Calculated properties

At the DFT-r2SCAN level, Ag5ZnGa2 (Pbam) shows a 4d-projected local density of states at the Fermi level per eV per silver atom of 0.055, a 3d-projected local density of states at the Fermi level per eV per zinc atom of 0.007, a 4s-projected local density of states at the Fermi level per eV per gallium atom of 0.13 and a 4p-projected local density of states at the Fermi level per eV per gallium atom of 0.50.
According to DFT-r2SCAN, AgSc2Zn16 (R3m) has a 3d-projected local density of states at the Fermi level per eV per scandium atom of 1.08, a 4d-projected local density of states at the Fermi level per eV per silver atom of 0.032 and a 3d-projected local density of states at the Fermi level per eV per zinc atom of 0.007.
At the DFT-r2SCAN level, Al3Ir2La (C2/m) shows a 5d-projected local density of states at the Fermi level per eV per lanthanum atom of 0.58, a 4f-projected local density of states at the Fermi level per eV per lanthanum atom of 0.077, a 5d-projected local density of states at the Fermi level per eV per iridium atom of 0.38 and a 3p-projected local density of states at the Fermi level per eV per aluminum atom of 0.33.
At the DFT-r2SCAN level, BBaIr2Zn2 (P4/mmm) shows a 5d-projected local density of states at the Fermi level per eV per barium atom of 0.69, a 5d-projected local density of states at the Fermi level per eV per iridium atom of 0.23, a 3d-projected local density of states at the Fermi level per eV per zinc atom of 0.008 and a 2p-projected local density of states at the Fermi level per eV per boron atom of 0.15.
At the DFT-r2SCAN level, Mg5PdPt4 (P4/mmm) shows a 4d-projected local density of states at the Fermi level per eV per palladium atom of 0.087 and a 5d-projected local density of states at the Fermi level per eV per platinum atom of 0.092.
At the DFT-r2SCAN level, CuFGeLa (P4/nmm) shows a 5d-projected local density of states at the Fermi level per eV per lanthanum atom of 0.42, a 4f-projected local density of states at the Fermi level per eV per lanthanum atom of 0.12, a 3d-projected local density of states at the Fermi level per eV per copper atom of 0.19, a 4s-projected local density of states at the Fermi level per eV per germanium atom of 0.009, a 4p-projected local density of states at the Fermi level per eV per germanium atom of 0.59 and a 2p-projected local density of states at the Fermi level per eV per fluorine atom of 0.018.
At the DFT-r2SCAN level, AgCa2Ga3Pd4 (P-4m2) shows a 3d-projected local density of states at the Fermi level per eV per calcium atom of 0.30, a 4d-projected local density of states at the Fermi level per eV per palladium atom of 0.17, a 4d-projected local density of states at the Fermi level per eV per silver atom of 0.063, a 4s-projected local density of states at the Fermi level per eV per gallium atom of 0.076 and a 4p-projected local density of states at the Fermi level per eV per gallium atom of 0.52.
At the DFT-r2SCAN level, HfZr2Pd2Cu2As4 (Pm) shows a 5d-projected local density of states at the Fermi level per eV per hafnium atom of 0.79, a 4d-projected local density of states at the Fermi level per eV per zirconium atom of 0.85, a 4d-projected local density of states at the Fermi level per eV per palladium atom of 0.24, a 3d-projected local density of states at the Fermi level per eV per copper atom of 0.097, a 4s-projected local density of states at the Fermi level per eV per arsenic atom of 0.015 and a 4p-projected local density of states at the Fermi level per eV per arsenic atom of 0.16.
At the DFT-r2SCAN level, ScCoIrGa (F-43m) shows a 3d-projected local density of states at the Fermi level per eV per scandium atom of 0.23, a 3d-projected local density of states at the Fermi level per eV per cobalt atom of 0.33, a 5d-projected local density of states at the Fermi level per eV per iridium atom of 0.23, a 4s-projected local density of states at the Fermi level per eV per gallium atom of 0.014 and a 4p-projected local density of states at the Fermi level per eV per gallium atom of 0.21.
At the DFT-r2SCAN level, GaPtYb (Pnma) shows a 5d-projected local density of states at the Fermi level per eV per ytterbium atom of 0.49, a 4f-projected local density of states at the Fermi level per eV per ytterbium atom of 1.28, a 5d-projected local density of states at the Fermi level per eV per platinum atom of 0.25, a 4s-projected local density of states at the Fermi level per eV per gallium atom of 0.046 and a 4p-projected local density of states at the Fermi level per eV per gallium atom of 0.65.
According to DFT-r2SCAN, BMgSi (R3m) has a 3p-projected local density of states at the Fermi level per eV per silicon atom of 0.18 and a 2p-projected local density of states at the Fermi level per eV per boron atom of 0.18.
According to r2SCAN+U, KAg2NpBr8 (P-1) has a 4d-projected local density of states at the Fermi level per eV per silver atom of 0.26, a 6d-projected local density of states at the Fermi level per eV per neptunium atom of 0.007, a 5f-projected local density of states at the Fermi level per eV per neptunium atom of 0.032 and a 4p-projected local density of states at the Fermi level per eV per bromine atom of 0.16.